Relaxed structures from a DFT study of a Ga vacancy near the interface of pseudomorphic Al0.25Ga0.75N on GaN(0001)

They can include metastable forms and reference structures, such as a clean host or a free molecule. Learned potentials proposed many of the starting structures, and made any amorphous part.

A periodic cell (Al20Ga139N160, charge +1), relaxed in r2SCAN:
319
Lattice="12.7344 0 0 0 11.0283 0 0 0 25.7721" pbc="T T T"
N 3.122 1.848 0.73
N 6.332 1.856 0.723
N 9.524 1.858 0.667
N 1.565 4.627 0.735
N 4.751 4.613 0.723
N 7.935 4.61 0.713
N 11.123 4.632 0.721
N 3.166 7.396 0.722
N 6.349 7.37 0.67
N 9.527 7.379 0.706
N 12.72 7.388 0.669
N 4.752 10.129 0.728
N 7.94 10.128 0.716
N 11.126 10.134 0.716
N 12.687 1.929 0.793
N 1.563 10.184 0.785
Ga 4.739 0.938 1.345
Ga 7.942 0.94 1.337
Ga 3.159 3.696 1.338
Ga 6.347 3.693 1.347
Ga 9.531 3.685 1.322
Ga 1.572 6.479 1.33
Ga 4.762 6.461 1.332
Ga 7.937 6.452 1.329
Ga 11.124 6.478 1.322
Ga 6.351 9.201 1.338
Ga 9.533 9.213 1.348
Ga 12.708 9.213 1.346
Ga 11.106 0.947 1.385
Ga 1.5 0.999 1.41
Ga 3.16 9.229 1.365
Ga 12.701 3.766 1.451
N 4.715 0.928 3.309
N 7.933 0.93 3.295
N 11.058 0.857 3.282
N 3.116 3.68 3.298
N 6.348 3.682 3.303
N 9.586 3.681 3.277
N 4.761 6.445 3.29
N 7.943 6.428 3.286
N 1.58 6.46 3.285
N 11.137 6.451 3.276
N 3.153 9.225 3.321
N 6.349 9.195 3.298
N 9.53 9.169 3.299
N 12.726 9.194 3.303
N 1.366 1.009 3.596
Ga 1.474 4.598 3.849
Ga 11.232 4.583 3.83
Ga 6.354 1.843 3.929
Ga 9.573 1.835 3.906
Ga 4.752 4.611 3.927
Ga 7.97 4.592 3.917
Ga 9.536 7.339 3.922
Ga 3.175 7.355 3.933
Ga 6.362 7.353 3.93
Ga 12.719 7.357 3.925
Ga 4.767 10.11 3.948
Ga 7.955 10.113 3.92
Ga 11.125 10.11 3.913
Ga 3.205 1.893 4.004
Ga 1.553 10.054 4.016
N 0.344 1.754 4.186
N 0.212 1.694 5.572
N 11.181 4.542 5.806
N 1.592 4.555 5.82
N 3.235 1.818 5.92
N 6.394 1.82 5.883
N 9.585 1.822 5.865
N 4.784 4.573 5.878
N 7.976 4.574 5.871
N 0.009 7.32 5.875
N 3.199 7.31 5.883
N 6.379 7.332 5.884
N 9.566 7.319 5.877
N 1.625 10.019 5.937
N 4.792 10.086 5.899
N 7.978 10.09 5.879
N 11.171 10.068 5.874
Ga 11.134 0.858 6.449
Ga 0.022 3.653 6.446
Ga 1.703 0.813 6.531
Ga 4.829 0.889 6.546
Ga 7.984 0.897 6.514
Ga 3.196 3.667 6.521
Ga 6.384 3.658 6.518
Ga 9.571 3.658 6.488
Ga 1.599 6.401 6.504
Ga 4.795 6.407 6.525
Ga 7.97 6.41 6.519
Ga 11.158 6.393 6.495
Ga 0.007 9.14 6.547
Ga 6.391 9.168 6.526
Ga 9.56 9.157 6.516
Ga 3.228 9.129 6.553
N 11.189 0.903 8.399
N 0.02 3.619 8.398
N 9.571 3.657 8.442
N 11.16 6.395 8.449
N 1.615 0.887 8.457
N 4.801 0.894 8.487
N 7.986 0.898 8.464
N 3.198 3.656 8.465
N 6.384 3.655 8.471
N 1.605 6.398 8.456
N 4.792 6.409 8.474
N 7.975 6.412 8.469
N 0.016 9.157 8.485
N 3.208 9.157 8.495
N 6.387 9.169 8.476
N 9.571 9.167 8.468
Ga 0.027 1.804 9.102
Ga 3.209 1.819 9.113
Ga 6.395 1.818 9.119
Ga 9.581 1.82 9.082
Ga 1.604 4.563 9.097
Ga 4.793 4.575 9.117
Ga 7.98 4.575 9.107
Ga 11.162 4.56 9.088
Ga 0.013 7.314 9.11
Ga 3.198 7.315 9.122
Ga 6.385 7.331 9.116
Ga 9.57 7.323 9.106
Ga 1.61 10.073 9.122
Ga 4.8 10.084 9.13
Ga 7.978 10.088 9.114
Ga 11.163 10.089 9.1
N 0.016 1.816 11.048
N 9.573 1.819 11.035
N 1.6 4.573 11.049
N 11.16 4.573 11.041
N 3.197 1.82 11.057
N 6.385 1.819 11.068
N 4.785 4.577 11.066
N 7.978 4.578 11.059
N 0.012 7.331 11.056
N 3.193 7.326 11.07
N 6.38 7.334 11.064
N 9.567 7.331 11.059
N 1.603 10.093 11.067
N 4.792 10.092 11.077
N 7.972 10.094 11.065
N 11.158 10.1 11.051
Ga 1.607 0.902 11.711
Ga 4.789 0.904 11.713
Ga 7.98 0.904 11.704
Ga 11.155 0.904 11.706
Ga 0.012 3.655 11.696
Ga 3.193 3.658 11.708
Ga 6.382 3.661 11.7
Ga 9.567 3.655 11.698
Ga 1.599 6.412 11.71
Ga 4.79 6.416 11.714
Ga 7.972 6.417 11.708
Ga 11.156 6.411 11.704
Ga 0.01 9.17 11.705
Ga 3.196 9.17 11.704
Ga 6.383 9.171 11.716
Ga 9.566 9.173 11.693
N 0.006 3.664 13.638
N 6.374 3.667 13.644
N 3.189 9.179 13.647
N 9.56 9.18 13.639
N 1.629 0.927 13.665
N 4.751 0.928 13.669
N 8.001 0.928 13.662
N 11.12 0.928 13.661
N 3.188 3.631 13.664
N 9.56 3.629 13.657
N 1.566 6.438 13.666
N 4.813 6.441 13.67
N 7.936 6.441 13.665
N 11.18 6.438 13.661
N 0.005 9.143 13.662
N 6.375 9.145 13.671
Ga 0.007 1.829 14.29
Al 3.19 1.83 14.276
Ga 6.376 1.829 14.288
Al 9.559 1.83 14.273
Ga 1.597 4.584 14.29
Ga 4.782 4.585 14.29
Ga 7.967 4.585 14.286
Ga 11.149 4.584 14.287
Al 0.005 7.342 14.273
Ga 3.189 7.342 14.291
Al 6.374 7.343 14.277
Ga 9.558 7.343 14.286
Ga 1.597 10.099 14.289
Ga 4.781 10.1 14.291
Ga 7.968 10.101 14.287
Ga 11.149 10.1 14.287
N 3.184 1.836 16.17
N 9.553 1.836 16.167
N 0.001 1.872 16.244
N 6.368 1.871 16.244
N 1.561 4.575 16.245
N 4.806 4.574 16.245
N 7.929 4.574 16.242
N 11.174 4.575 16.242
N 6.368 7.35 16.171
N 0.001 7.35 16.167
N 3.183 7.386 16.246
N 9.552 7.386 16.242
N 1.622 10.09 16.244
N 4.744 10.09 16.246
N 7.991 10.09 16.243
N 11.113 10.09 16.242
Al 0 3.675 16.849
Al 6.367 3.675 16.847
Al 3.183 9.19 16.849
Al 9.551 9.19 16.846
Ga 1.598 0.921 16.853
Ga 4.769 0.922 16.854
Ga 7.966 0.922 16.852
Ga 11.137 0.921 16.852
Ga 3.183 3.667 16.854
Ga 9.551 3.667 16.851
Ga 1.585 6.435 16.854
Ga 4.781 6.435 16.853
Ga 7.954 6.435 16.85
Ga 11.149 6.436 16.851
Ga 0 9.182 16.852
Ga 6.367 9.182 16.852
N 6.36 3.682 18.741
N 12.729 3.682 18.741
N 3.176 9.198 18.743
N 9.546 9.197 18.739
N 1.618 0.945 18.811
N 4.734 0.945 18.813
N 7.986 0.945 18.81
N 11.104 0.944 18.81
N 3.177 3.643 18.813
N 9.546 3.644 18.809
N 1.553 6.458 18.812
N 4.801 6.458 18.812
N 7.92 6.458 18.808
N 11.171 6.459 18.809
N 6.36 9.159 18.81
N 12.729 9.159 18.811
Al 3.175 1.845 19.42
Al 9.545 1.845 19.415
Ga 6.359 1.85 19.416
Ga 12.728 1.851 19.417
Ga 1.58 4.598 19.418
Ga 4.773 4.598 19.417
Ga 7.947 4.598 19.413
Ga 11.142 4.599 19.414
Ga 3.177 7.367 19.418
Al 6.36 7.359 19.412
Ga 9.545 7.366 19.412
Al 12.729 7.361 19.416
Ga 1.591 10.115 19.419
Ga 4.762 10.113 19.419
Ga 7.958 10.113 19.413
Ga 11.132 10.114 19.417
N 3.166 1.851 21.315
N 9.54 1.85 21.308
N 6.354 7.365 21.304
N 12.725 7.37 21.309
N 6.351 1.888 21.378
N 12.722 1.892 21.379
N 1.548 4.59 21.381
N 4.792 4.588 21.38
N 7.913 4.587 21.374
N 11.164 4.591 21.375
N 3.171 7.409 21.381
N 9.54 7.404 21.372
N 1.612 10.111 21.382
N 4.727 10.105 21.382
N 7.979 10.104 21.373
N 11.101 10.107 21.379
Ga 1.579 0.941 21.993
Ga 4.751 0.938 21.987
Ga 7.951 0.936 21.976
Ga 11.127 0.94 21.985
Ga 3.169 3.68 21.988
Al 6.353 3.689 21.978
Ga 9.539 3.683 21.976
Al 12.721 3.691 21.98
Ga 1.574 6.452 21.979
Ga 4.768 6.452 21.977
Ga 7.94 6.45 21.971
Ga 11.137 6.453 21.974
Al 3.166 9.21 21.988
Ga 6.354 9.197 21.976
Al 9.539 9.206 21.975
Ga 12.725 9.202 21.984
N 7.973 0.959 23.935
N 6.347 3.694 23.874
N 9.537 3.657 23.937
N 12.716 3.699 23.878
N 1.541 6.473 23.942
N 4.79 6.473 23.939
N 7.906 6.472 23.931
N 11.164 6.477 23.935
N 3.154 9.222 23.891
N 6.347 9.17 23.937
N 9.536 9.213 23.869
N 12.726 9.18 23.948
N 1.592 0.971 23.965
N 4.709 0.962 23.954
N 11.097 0.966 23.95
N 3.16 3.65 23.957
Ga 6.346 1.86 24.537
Al 9.531 1.857 24.546
Ga 1.563 4.615 24.542
Ga 4.76 4.612 24.535
Ga 7.938 4.612 24.529
Ga 11.132 4.617 24.532
Ga 3.166 7.383 24.535
Al 6.351 7.371 24.54
Ga 9.532 7.379 24.525
Al 12.719 7.379 24.541
Ga 4.754 10.127 24.542
Ga 7.946 10.126 24.533
Ga 11.121 10.131 24.54
Al 3.15 1.854 24.573
Ga 12.705 1.885 24.572
Ga 1.572 10.148 24.567

A periodic cell (Al20Ga139N160, net moment 3 μB), relaxed in r2SCAN:
319
Lattice="12.7344 0 0 0 11.0283 0 0 0 25.7721" pbc="T T T"
N 3.179 1.814 0.678
N 6.36 1.82 0.706
N 9.543 1.821 0.656
N 4.773 4.572 0.711
N 7.96 4.572 0.714
N 3.177 7.317 0.712
N 6.367 7.331 0.664
N 9.559 7.312 0.717
N 12.73 7.314 0.67
N 1.594 10.055 0.707
N 4.772 10.086 0.705
N 7.963 10.084 0.708
N 11.137 10.07 0.692
N 0.007 1.775 0.761
N 1.558 4.542 0.768
N 11.182 4.527 0.777
Ga 1.605 0.86 1.26
Ga 4.777 0.896 1.331
Ga 7.964 0.901 1.337
Ga 9.546 3.636 1.35
Ga 3.185 3.658 1.34
Ga 6.369 3.655 1.345
Ga 1.576 6.406 1.343
Ga 4.784 6.416 1.334
Ga 7.953 6.413 1.34
Ga 12.711 9.149 1.321
Ga 3.196 9.152 1.333
Ga 6.372 9.165 1.333
Ga 11.104 0.873 1.396
Ga 11.151 6.389 1.354
Ga 9.552 9.159 1.352
Ga 0.009 3.564 1.452
N 11 0.843 3.256
N 4.734 0.915 3.284
N 7.903 0.91 3.286
N 3.176 3.678 3.293
N 6.354 3.67 3.297
N 9.534 3.661 3.302
N 1.577 6.422 3.3
N 4.771 6.433 3.29
N 7.946 6.415 3.294
N 11.16 6.367 3.312
N 9.535 9.134 3.297
N 3.183 9.183 3.284
N 6.355 9.182 3.286
N 12.718 9.173 3.272
N 0.035 3.492 3.576
Ga 6.349 1.837 3.933
Ga 9.544 1.807 3.903
Ga 3.178 1.871 3.937
Ga 4.787 4.603 3.937
Ga 7.948 4.585 3.937
Ga 3.183 7.342 3.934
Ga 9.546 7.32 3.933
Ga 12.717 7.337 3.946
Ga 6.368 7.353 3.934
Ga 1.571 10.047 3.896
Ga 4.776 10.108 3.927
Ga 7.961 10.102 3.914
Ga 11.118 10.134 3.897
Ga 11.1 4.539 4.002
Ga 1.637 4.621 3.989
N 0.403 2.252 4.234
N 0.063 2.065 5.625
N 1.577 10.175 5.83
N 3.185 1.876 5.867
N 6.356 1.864 5.884
N 9.528 1.882 5.867
N 4.772 4.625 5.887
N 7.947 4.621 5.89
N 11.113 4.649 5.931
N 1.617 4.667 5.919
N 3.183 7.398 5.882
N 6.363 7.376 5.886
N 9.543 7.382 5.887
N 12.731 7.389 5.892
N 4.775 10.138 5.876
N 7.954 10.134 5.873
N 11.146 10.148 5.861
Ga 11.135 0.977 6.39
Ga 4.778 0.94 6.522
Ga 7.952 0.941 6.513
Ga 1.584 0.985 6.459
Ga 3.191 3.718 6.542
Ga 6.362 3.7 6.531
Ga 9.527 3.702 6.54
Ga -0.001 3.811 6.544
Ga 1.598 6.5 6.547
Ga 4.774 6.466 6.529
Ga 7.954 6.459 6.529
Ga 11.126 6.489 6.543
Ga 3.184 9.237 6.512
Ga 6.369 9.214 6.52
Ga 9.546 9.227 6.511
Ga 12.72 9.235 6.506
N 1.574 0.965 8.414
N 11.167 0.973 8.38
N 4.769 0.948 8.471
N 7.958 0.947 8.468
N 0.001 3.717 8.474
N 3.183 3.707 8.483
N 6.363 3.704 8.484
N 9.544 3.708 8.485
N 1.591 6.473 8.489
N 4.77 6.464 8.479
N 7.957 6.463 8.481
N 11.141 6.471 8.489
N 0.003 9.227 8.456
N 3.175 9.23 8.463
N 6.364 9.219 8.473
N 9.552 9.227 8.468
Ga 3.176 1.866 9.102
Ga 6.367 1.864 9.115
Ga 9.561 1.863 9.085
Ga 12.729 1.874 9.1
Ga 1.597 4.634 9.124
Ga 4.776 4.627 9.124
Ga 7.954 4.626 9.124
Ga 11.132 4.632 9.12
Ga 3.184 7.39 9.121
Ga 6.365 7.382 9.117
Ga 9.546 7.389 9.119
Ga 12.731 7.393 9.119
Ga 4.775 10.139 9.113
Ga 7.957 10.139 9.111
Ga 1.584 10.153 9.096
Ga 11.147 10.161 9.076
N 9.555 1.857 11.044
N 11.145 10.144 11.041
N 3.177 1.859 11.054
N 6.365 1.858 11.069
N 12.732 1.861 11.053
N 1.592 4.623 11.073
N 4.77 4.62 11.076
N 7.959 4.619 11.076
N 11.139 4.622 11.071
N 3.182 7.378 11.072
N 6.365 7.375 11.068
N 9.548 7.376 11.072
N 12.732 7.382 11.067
N 1.587 10.142 11.052
N 4.775 10.133 11.067
N 7.954 10.133 11.066
Ga 1.589 0.945 11.707
Ga 4.77 0.942 11.706
Ga 7.963 0.942 11.702
Ga 11.14 0.944 11.703
Ga 3.181 3.695 11.71
Ga 6.365 3.697 11.702
Ga 9.55 3.692 11.705
Ga 12.732 3.699 11.698
Ga 1.588 6.462 11.712
Ga 4.775 6.458 11.714
Ga 7.956 6.458 11.713
Ga 11.142 6.46 11.711
Ga 3.179 9.218 11.697
Ga 6.366 9.211 11.71
Ga 9.553 9.219 11.69
Ga 12.73 9.22 11.7
N -0.001 3.689 13.644
N 6.365 3.69 13.649
N 3.18 9.207 13.644
N 9.552 9.207 13.64
N 1.62 0.952 13.666
N 4.742 0.952 13.667
N 7.99 0.952 13.664
N 11.111 0.952 13.663
N 3.182 3.653 13.67
N 9.55 3.652 13.666
N 1.559 6.466 13.671
N 4.804 6.466 13.673
N 7.927 6.466 13.672
N 11.173 6.466 13.67
N 6.366 9.169 13.67
N 12.733 9.172 13.662
Al 3.182 1.851 14.274
Ga 6.367 1.851 14.285
Al 9.55 1.851 14.272
Ga 12.733 1.852 14.286
Ga 1.59 4.608 14.287
Ga 4.774 4.608 14.288
Ga 7.959 4.607 14.286
Ga 11.141 4.608 14.285
Ga 3.182 7.368 14.287
Al 6.366 7.366 14.276
Ga 9.55 7.368 14.284
Al 12.733 7.368 14.272
Ga 1.589 10.124 14.286
Ga 4.773 10.123 14.286
Ga 7.96 10.123 14.283
Ga 11.142 10.124 14.285
N 3.182 1.843 16.169
N 9.551 1.843 16.167
N -0.001 1.879 16.244
N 6.366 1.878 16.243
N 1.559 4.582 16.244
N 4.804 4.582 16.245
N 7.928 4.581 16.244
N 11.173 4.582 16.243
N -0.001 7.359 16.167
N 3.182 7.393 16.245
N 6.366 7.357 16.17
N 9.55 7.393 16.242
N 1.621 10.097 16.244
N 4.742 10.097 16.244
N 7.99 10.097 16.241
N 11.111 10.097 16.243
Ga 1.596 0.927 16.849
Ga 4.768 0.927 16.848
Ga 7.965 0.927 16.846
Ga 11.135 0.927 16.848
Ga 3.182 3.673 16.849
Al 6.366 3.68 16.843
Ga 9.55 3.673 16.848
Al 12.733 3.68 16.844
Ga 1.584 6.441 16.848
Ga 4.78 6.441 16.848
Ga 7.953 6.441 16.847
Ga 11.148 6.441 16.847
Al 3.182 9.194 16.844
Ga 6.366 9.188 16.846
Al 9.55 9.194 16.843
Ga 12.733 9.187 16.849
N -0.001 3.671 18.738
N 6.366 3.672 18.737
N 3.182 9.185 18.738
N 9.551 9.185 18.736
N 1.624 0.934 18.809
N 4.74 0.934 18.807
N 7.992 0.934 18.805
N 11.109 0.934 18.807
N 3.181 3.633 18.809
N 9.551 3.633 18.806
N 1.557 6.446 18.808
N 4.807 6.448 18.807
N 7.926 6.448 18.805
N 11.176 6.446 18.806
N -0.001 9.146 18.809
N 6.366 9.148 18.804
Ga -0.001 1.84 19.412
Al 3.182 1.833 19.412
Ga 6.367 1.84 19.408
Al 9.551 1.833 19.41
Ga 1.584 4.585 19.413
Ga 4.78 4.586 19.411
Ga 7.954 4.586 19.41
Ga 11.148 4.586 19.413
Al 6.367 7.346 19.407
Al 12.733 7.344 19.412
Ga 3.181 7.352 19.41
Ga 9.552 7.352 19.41
Ga 1.596 10.101 19.411
Ga 4.769 10.101 19.408
Ga 7.965 10.101 19.407
Ga 11.136 10.101 19.41
N 3.181 1.826 21.305
N 9.552 1.827 21.301
N 6.367 7.338 21.297
N 12.733 7.333 21.304
N 0 1.862 21.374
N 6.366 1.863 21.368
N 1.555 4.559 21.376
N 4.806 4.561 21.372
N 7.928 4.562 21.37
N 11.179 4.559 21.373
N 3.18 7.373 21.372
N 9.554 7.373 21.37
N 1.624 10.077 21.373
N 4.741 10.077 21.368
N 7.993 10.076 21.365
N 11.109 10.077 21.37
Ga 1.595 0.908 21.973
Ga 4.769 0.909 21.969
Ga 7.966 0.908 21.969
Ga 11.135 0.908 21.975
Ga 3.18 3.657 21.979
Al 6.368 3.662 21.972
Ga 9.553 3.656 21.979
Al 12.733 3.658 21.983
Ga 1.583 6.417 21.979
Ga 4.783 6.423 21.97
Ga 7.953 6.423 21.972
Ga 11.148 6.415 21.981
Al 3.184 9.173 21.968
Ga 6.369 9.169 21.968
Al 9.55 9.173 21.971
Ga 12.731 9.164 21.968
N 1.623 0.914 23.942
N 4.738 0.92 23.929
N 7.994 0.918 23.924
N 11.11 0.918 23.935
N 0 3.642 23.884
N 3.176 3.617 23.945
N 9.558 3.619 23.939
N 6.368 3.658 23.865
N 1.554 6.418 23.943
N 4.811 6.433 23.928
N 7.924 6.433 23.929
N 11.178 6.415 23.944
N 6.367 9.13 23.925
N 12.732 9.119 23.927
N 3.185 9.163 23.864
N 9.549 9.162 23.862
Al 3.184 1.817 24.532
Ga 6.37 1.823 24.527
Al 9.548 1.818 24.544
Ga 12.727 1.812 24.547
Ga 4.782 4.574 24.529
Ga 7.958 4.574 24.534
Ga 3.183 7.327 24.529
Al 6.369 7.333 24.537
Ga 9.552 7.33 24.537
Al 12.73 7.321 24.544
Ga 1.593 10.072 24.506
Ga 4.775 10.086 24.523
Ga 7.965 10.086 24.529
Ga 11.133 10.081 24.528
Ga 1.574 4.561 24.562
Ga 11.156 4.557 24.568

A periodic cell (Al20Ga139N160, charge +4, net moment 1 μB), relaxed in HSE06:
319
Lattice="12.7344 0 0 0 11.0283 0 0 0 25.7721" pbc="T T T"
N 0.019 1.81 0.711
N 3.188 1.826 0.651
N 6.363 1.828 0.705
N 9.524 1.842 0.653
N 4.762 4.577 0.71
N 7.944 4.584 0.704
N 3.17 7.321 0.712
N 6.357 7.342 0.659
N 9.549 7.332 0.709
N 12.733 7.324 0.669
N 1.594 10.072 0.687
N 4.766 10.09 0.704
N 7.958 10.095 0.703
N 11.139 10.057 0.701
Ga 11.131 0.892 0.796
N 1.547 4.54 0.767
N 11.154 4.557 0.752
Ga 1.619 0.88 1.251
Ga 4.769 0.901 1.299
Ga 7.942 0.9 1.29
Ga 3.18 3.649 1.32
Ga 6.351 3.665 1.319
Ga 9.529 3.68 1.296
Ga 1.583 6.4 1.319
Ga 4.775 6.418 1.313
Ga 7.936 6.429 1.298
Ga 11.145 6.421 1.305
Ga 0.018 9.152 1.284
Ga 3.188 9.157 1.319
Ga 6.356 9.17 1.309
Ga 9.529 9.165 1.301
Ga 12.708 3.602 1.37
N 1.816 0.777 3.19
N 4.779 0.903 3.276
N 7.971 0.913 3.268
N 3.173 3.661 3.297
N 6.357 3.669 3.288
N 9.528 3.71 3.275
N 1.579 6.373 3.295
N 4.778 6.424 3.283
N 11.145 6.435 3.285
N 7.939 6.45 3.271
N 0.021 9.16 3.269
N 3.188 9.155 3.289
N 6.373 9.195 3.28
N 9.543 9.197 3.275
N 12.682 3.495 3.508
Ga 6.324 1.842 3.918
Ga 3.229 1.855 3.933
Ga 4.772 4.6 3.929
Ga 7.892 4.648 3.927
Ga 0.029 7.29 3.942
Ga 3.191 7.32 3.921
Ga 9.513 7.323 3.924
Ga 6.347 7.366 3.927
Ga 1.61 10.05 3.933
Ga 4.776 10.095 3.918
Ga 7.941 10.107 3.938
Ga 9.244 2.036 4.036
Ga 1.638 4.573 3.998
Ga 11.045 4.663 3.982
Ga 11.158 9.743 4.022
N 12.304 2.326 4.151
N 12.447 2.207 5.4
N 3.2 1.868 5.878
N 6.38 1.86 5.868
N 9.52 1.878 5.881
N 1.631 4.646 5.917
N 4.78 4.603 5.88
N 7.955 4.621 5.873
N 11.105 4.671 5.897
N 0.005 7.382 5.885
N 3.195 7.36 5.874
N 6.367 7.368 5.877
N 9.545 7.394 5.869
N 1.595 10.112 5.875
N 4.779 10.128 5.875
N 7.958 10.133 5.878
N 11.161 10.136 5.854
Ga 11.092 0.935 6.449
Ga 4.83 0.925 6.542
Ga 6.368 3.698 6.542
Ga 0.008 3.864 6.534
Ga 4.788 6.439 6.538
Ga 7.949 6.46 6.541
Ga 3.234 9.162 6.542
Ga 6.366 9.196 6.537
Ga 1.883 0.777 6.628
Ga 7.927 0.918 6.563
Ga 3.209 3.708 6.57
Ga 9.531 3.741 6.575
Ga 1.615 6.484 6.561
Ga 11.128 6.507 6.558
Ga 0.025 9.198 6.571
Ga 9.514 9.208 6.557
N 11.174 0.955 8.375
N 0.006 3.693 8.44
N 1.604 0.935 8.469
N 4.785 0.936 8.475
N 7.969 0.936 8.481
N 3.194 3.693 8.493
N 6.375 3.692 8.48
N 9.555 3.699 8.486
N 4.781 6.449 8.477
N 1.595 6.457 8.489
N 7.968 6.454 8.476
N 11.147 6.46 8.483
N 0.006 9.211 8.483
N 3.189 9.208 8.477
N 6.374 9.209 8.474
N 9.561 9.218 8.477
Ga 0.004 1.865 9.114
Ga 6.377 1.86 9.148
Ga 9.563 1.859 9.118
Ga 1.607 4.618 9.141
Ga 4.789 4.619 9.147
Ga 7.958 4.62 9.147
Ga 11.143 4.622 9.14
Ga 3.197 7.364 9.148
Ga 6.372 7.37 9.137
Ga 9.552 7.372 9.148
Ga 4.788 10.124 9.143
Ga 7.958 10.125 9.146
Ga 11.152 10.139 9.121
Ga 3.217 1.871 9.16
Ga 0.004 7.367 9.151
Ga 1.6 10.102 9.162
N 0.007 1.848 11.045
N 9.567 1.848 11.05
N 3.191 1.849 11.078
N 6.375 1.848 11.079
N 1.597 4.608 11.072
N 4.78 4.609 11.081
N 7.968 4.61 11.08
N 11.15 4.609 11.069
N 0.004 7.369 11.078
N 3.19 7.363 11.081
N 6.374 7.365 11.071
N 9.557 7.366 11.079
N 1.596 10.125 11.081
N 4.784 10.123 11.078
N 7.963 10.123 11.077
N 11.152 10.135 11.055
Ga 1.598 0.935 11.733
Ga 4.784 0.929 11.74
Ga 7.972 0.933 11.729
Ga 11.15 0.936 11.729
Ga 0.006 3.688 11.719
Ga 3.19 3.69 11.737
Ga 6.374 3.689 11.727
Ga 9.558 3.685 11.727
Ga 1.595 6.448 11.736
Ga 4.785 6.447 11.737
Ga 7.962 6.449 11.736
Ga 11.149 6.447 11.736
Ga 0.001 9.204 11.735
Ga 3.194 9.201 11.728
Ga 6.374 9.198 11.735
Ga 9.559 9.207 11.719
N 1.623 0.945 13.676
N 4.75 0.943 13.682
N 7.997 0.945 13.674
N 11.12 0.945 13.672
N 3.187 3.649 13.68
N 9.557 3.646 13.672
N 0.004 3.68 13.651
N 6.372 3.683 13.659
N 1.565 6.456 13.68
N 4.81 6.458 13.681
N 7.934 6.458 13.68
N 11.176 6.456 13.679
N 0.002 9.165 13.677
N 3.187 9.198 13.659
N 6.373 9.163 13.68
N 9.559 9.2 13.652
Ga 0.004 1.847 14.308
Al 3.187 1.845 14.291
Ga 6.374 1.846 14.305
Al 9.557 1.845 14.29
Ga 1.593 4.6 14.306
Ga 4.782 4.601 14.306
Ga 7.963 4.6 14.304
Ga 11.148 4.598 14.304
Al 0.003 7.359 14.29
Ga 3.188 7.359 14.306
Al 6.372 7.358 14.291
Ga 9.555 7.362 14.305
Ga 1.596 10.115 14.307
Ga 4.779 10.114 14.307
Ga 7.967 10.116 14.304
Ga 11.145 10.117 14.308
N 3.184 1.838 16.18
N 9.556 1.839 16.18
N 0.002 7.355 16.18
N 6.37 7.353 16.18
N 0.001 1.873 16.258
N 6.371 1.873 16.255
N 1.562 4.577 16.255
N 4.808 4.578 16.254
N 7.933 4.578 16.254
N 11.175 4.577 16.255
N 3.185 7.387 16.255
N 9.554 7.389 16.255
N 1.623 10.094 16.257
N 4.747 10.092 16.255
N 7.993 10.094 16.255
N 11.115 10.095 16.258
Ga 1.601 0.924 16.859
Ga 4.77 0.923 16.855
Ga 7.97 0.924 16.858
Ga 11.137 0.924 16.862
Al 0.002 3.676 16.856
Ga 3.185 3.668 16.855
Al 6.369 3.677 16.851
Ga 9.553 3.667 16.858
Ga 1.586 6.438 16.855
Ga 4.785 6.437 16.856
Ga 7.954 6.438 16.855
Ga 11.152 6.438 16.855
Ga 0.001 9.182 16.859
Al 3.186 9.189 16.852
Ga 6.37 9.182 16.854
Al 9.553 9.191 16.855
N 6.366 3.672 18.745
N 3.184 9.183 18.745
N 1.623 0.933 18.822
N 4.743 0.933 18.813
N 7.994 0.934 18.82
N 11.111 0.933 18.826
N 3.183 3.634 18.814
N 9.551 3.632 18.821
N 0 3.668 18.752
N 1.559 6.446 18.814
N 4.807 6.447 18.814
N 7.927 6.447 18.814
N 11.175 6.446 18.814
N 6.367 9.148 18.813
N 12.733 9.147 18.822
N 9.553 9.185 18.752
Ga 0 1.84 19.413
Al 3.186 1.835 19.406
Ga 6.365 1.842 19.402
Al 9.551 1.833 19.415
Ga 1.587 4.586 19.405
Ga 4.781 4.587 19.406
Ga 7.95 4.587 19.404
Ga 11.148 4.587 19.405
Al 0.001 7.342 19.407
Al 6.366 7.346 19.405
Ga 3.183 7.352 19.406
Ga 9.551 7.351 19.404
Ga 1.601 10.098 19.403
Ga 4.769 10.1 19.402
Ga 7.963 10.099 19.402
Ga 11.136 10.1 19.411
N 3.184 1.831 21.305
N 9.552 1.828 21.326
N 0 7.333 21.308
N 6.363 7.342 21.303
N 6.364 1.867 21.37
N 12.731 1.862 21.398
N 1.558 4.565 21.374
N 4.803 4.566 21.375
N 7.922 4.567 21.374
N 11.173 4.567 21.376
N 3.18 7.374 21.375
N 9.55 7.374 21.375
N 1.626 10.076 21.373
N 4.741 10.08 21.37
N 7.987 10.079 21.372
N 11.109 10.081 21.395
Ga 1.609 0.906 21.943
Ga 7.952 0.908 21.945
Ga 0.008 9.161 21.942
Al 9.539 9.172 21.95
Ga 4.768 0.91 21.951
Ga 11.133 0.911 21.959
Al -0.001 3.675 21.955
Ga 3.18 3.661 21.959
Al 6.361 3.666 21.959
Ga 9.547 3.671 21.951
Ga 1.587 6.42 21.962
Ga 4.78 6.425 21.957
Ga 7.945 6.427 21.953
Ga 11.147 6.425 21.96
Al 3.187 9.173 21.956
Ga 6.361 9.17 21.952
N 1.639 0.914 23.925
N 4.74 0.921 23.924
N 7.977 0.922 23.922
N 3.172 3.626 23.939
N 9.545 3.641 23.933
N 6.358 3.662 23.866
N 12.731 3.672 23.87
N 1.557 6.424 23.944
N 4.805 6.437 23.93
N 7.915 6.441 23.928
N 11.173 6.431 23.943
N 0.008 9.117 23.921
N 6.362 9.137 23.925
N 3.186 9.166 23.862
N 9.534 9.163 23.861
N 11.106 0.921 24.011
Ga 0.049 1.849 24.443
Ga 11.137 10.028 24.441
Al 3.196 1.827 24.51
Ga 6.352 1.831 24.501
Al 9.501 1.851 24.468
Ga 1.584 4.573 24.532
Ga 4.771 4.582 24.509
Ga 7.936 4.589 24.502
Ga 11.145 4.577 24.519
Al 0.003 7.319 24.521
Ga 3.183 7.334 24.511
Al 6.357 7.341 24.517
Ga 9.539 7.327 24.503
Ga 1.605 10.076 24.488
Ga 4.768 10.09 24.503
Ga 7.948 10.09 24.497
